Y3MoO6 in R-3 was studied in r2SCAN+U, where its shear modulus equals 61 GPa and its Young's modulus equals 162 GPa.
Within DFT (r2SCAN), CuPt2O3 in C2/m is found to have a shear modulus of 57 GPa and a Young's modulus of 156 GPa.